r2SCAN+rVV10 gives a-HfO2-La2O3-Al2O3-ZrO2 (20.1 mol% La2O3, 15.6 mol% ZrO2 and 9.7 mol% Al2O3, balance HfO2) (remark: a learned potential made the glass) a site-averaged Al Born charge of 2.88 e, a site-averaged Hf Born charge of 4.83 e, a site-averaged La Born charge of 4.18 e, a site-averaged O Born charge of -2.47 e and a site-averaged Zr Born charge of 4.97 e.
r2SCAN+rVV10 gives a-ZrO2-SrO-Al2O3 (19.6 mol% SrO and 8.7 mol% Al2O3, balance ZrO2) (remark: a learned potential made the glass) a site-averaged Al Born charge of 2.95 e, a site-averaged O Born charge of -2.40 e, a site-averaged Sr Born charge of 2.62 e and a site-averaged Zr Born charge of 4.90 e.
r2SCAN+rVV10 predicts that a-SiO2-La2O3-ZrO2 (28.6 mol% ZrO2 and 14.3 mol% La2O3, balance SiO2) (remark: a learned potential made the glass) has a site-averaged La Born charge of 4.08 e, a site-averaged O Born charge of -2.08 e, a site-averaged Si Born charge of 3.38 e and a site-averaged Zr Born charge of 4.78 e.
r2SCAN+rVV10 gives a-Sn0.58Zn0.42O1.58 (remark: a learned potential made the glass) a site-averaged O Born charge of -2.07 e, a site-averaged Sn Born charge of 4.05 e and a site-averaged Zn Born charge of 2.22 e.
r2SCAN+rVV10 predicts that a-Ta2O5-HfO2-TiO2 (18.8 mol% HfO2 and 10.3 mol% TiO2, balance Ta2O5) (remark: a learned potential made the glass) has a site-averaged Hf Born charge of 5.44 e, a site-averaged O Born charge of -2.48 e, a site-averaged Ta Born charge of 6.14 e and a site-averaged Ti Born charge of 4.85 e.
r2SCAN+rVV10 gives a-ZrO2-BaO-TiO2 (19 mol% BaO and 16 mol% TiO2, balance ZrO2) (remark: a learned potential made the glass) a site-averaged Ba Born charge of 2.86 e, a site-averaged O Born charge of -2.52 e, a site-averaged Ti Born charge of 4.57 e and a site-averaged Zr Born charge of 5.00 e.
r2SCAN+rVV10 predicts that a-Al0.54Si0.46O0.71N0.68 (remark: a learned potential made the glass) has a site-averaged Al Born charge of 2.74 e, a site-averaged N Born charge of -2.28 e, a site-averaged O Born charge of -1.95 e and a site-averaged Si Born charge of 3.15 e.
r2SCAN+rVV10 gives a-B0.58C0.08N0.29H0.05 (2.771 g/cm3) (remark: a learned potential made the glass) a site-averaged B Born charge of 1.41 e, a site-averaged C Born charge of -1.99 e, a site-averaged H Born charge of -0.03 e and a site-averaged N Born charge of -2.27 e.
r2SCAN+rVV10 gives amorphous Si63H19N18 at 2.310 g/cm³ (remark: a learned potential made the glass) a site-averaged H Born charge of -0.56 e, a site-averaged N Born charge of -3.09 e and a site-averaged Si Born charge of 1.06 e.
r2SCAN+rVV10 predicts that amorphous Ga2O3-doped ZnO (12.4 mol% Ga2O3) (remark: a learned potential made the glass) has a site-averaged Ga Born charge of 2.81 e, a site-averaged O Born charge of -2.02 e and a site-averaged Zn Born charge of 2.08 e.
r2SCAN+rVV10 gives a-As49Ge21Te20S10 (remark: a learned potential made the glass) a site-averaged As Born charge of 0.00 e, a site-averaged Ge Born charge of 2.02 e, a site-averaged S Born charge of -2.35 e and a site-averaged Te Born charge of -1.00 e.
r2SCAN+rVV10 gives a-Nb2O5-ZrO2 (33.3 mol% Nb2O5, balance ZrO2) (remark: a learned potential made the glass) a site-averaged Nb Born charge of 5.91 e, a site-averaged O Born charge of -2.52 e and a site-averaged Zr Born charge of 5.42 e.
r2SCAN+rVV10 predicts that a-TiO2-ZrO2-Nb2O5-SiO2 (33.1 mol% ZrO2, 14.4 mol% SiO2 and 10.5 mol% Nb2O5, balance TiO2) (remark: a learned potential made the glass) has a site-averaged Nb Born charge of 5.93 e, a site-averaged O Born charge of -2.43 e, a site-averaged Si Born charge of 3.85 e, a site-averaged Ti Born charge of 4.88 e and a site-averaged Zr Born charge of 5.38 e.
r2SCAN+rVV10 gives a-HfO2-SiO2 (45 mol% SiO2, balance HfO2) (remark: a learned potential made the glass) a site-averaged Hf Born charge of 4.64 e, a site-averaged O Born charge of -2.06 e and a site-averaged Si Born charge of 3.45 e.
r2SCAN+rVV10 predicts that amorphous SiO2/Y2O3-doped HfO2 (13.3 mol% SiO2 and 2.6 mol% Y2O3) (remark: a learned potential made the glass) has a site-averaged Hf Born charge of 4.92 e, a site-averaged O Born charge of -2.38 e, a site-averaged Si Born charge of 3.54 e and a site-averaged Y Born charge of 3.95 e.
r2SCAN+rVV10 gives a-Si0.85Ba0.15O0.7N0.76 (remark: a learned potential made the glass) a site-averaged Ba Born charge of 2.67 e, a site-averaged N Born charge of -2.21 e, a site-averaged O Born charge of -1.90 e and a site-averaged Si Born charge of 3.08 e.
r2SCAN+rVV10 gives a-La2O3-TiO2-SiO2 (42.9 mol% La2O3 and 7.1 mol% SiO2, balance TiO2) (remark: a learned potential made the glass) a site-averaged La Born charge of 4.22 e, a site-averaged O Born charge of -2.49 e, a site-averaged Si Born charge of 3.33 e and a site-averaged Ti Born charge of 4.33 e.
r2SCAN+rVV10 gives amorphous Ge9Se67S24 (remark: a learned potential made the glass) a site-averaged Ge Born charge of 2.39 e, a site-averaged S Born charge of -0.56 e and a site-averaged Se Born charge of -0.13 e.
r2SCAN+rVV10 gives a-Si0.81B0.19O1.74N0.11 (remark: a learned potential made the glass) a site-averaged B Born charge of 2.15 e, a site-averaged N Born charge of -1.82 e, a site-averaged O Born charge of -1.60 e and a site-averaged Si Born charge of 3.15 e.
r2SCAN+rVV10 predicts that a-SiO2-B2O3-P2O5 (15.9 mol% B2O3 and 11.5 mol% P2O5, balance SiO2) (remark: a learned potential made the glass) has a site-averaged B Born charge of 2.35 e, a site-averaged O Born charge of -1.56 e, a site-averaged P Born charge of 3.43 e and a site-averaged Si Born charge of 3.30 e.
r2SCAN+rVV10 predicts that a-SiO2-La2O3-TiO2 (17.6 mol% La2O3 and 16.5 mol% TiO2, balance SiO2) (remark: a learned potential made the glass) has a site-averaged La Born charge of 4.05 e, a site-averaged O Born charge of -1.98 e, a site-averaged Si Born charge of 3.37 e and a site-averaged Ti Born charge of 4.09 e.
r2SCAN+rVV10 predicts that amorphous In50Hf26Zr24 oxide (remark: a learned potential made the glass) has a site-averaged Hf Born charge of 4.98 e, a site-averaged In Born charge of 3.37 e, a site-averaged O Born charge of -2.39 e and a site-averaged Zr Born charge of 5.01 e.
r2SCAN+rVV10 predicts that amorphous SrO-doped ZrO2 (19 mol% SrO) (remark: a learned potential made the glass) has a site-averaged O Born charge of -2.50 e, a site-averaged Sr Born charge of 2.63 e and a site-averaged Zr Born charge of 4.97 e.
r2SCAN+rVV10 predicts that a-TiO2-HfO2-Y2O3 (26.3 mol% HfO2 and 5.3 mol% Y2O3, balance TiO2) (remark: a learned potential made the glass) has a site-averaged Hf Born charge of 5.34 e, a site-averaged O Born charge of -2.56 e, a site-averaged Ti Born charge of 4.99 e and a site-averaged Y Born charge of 4.19 e.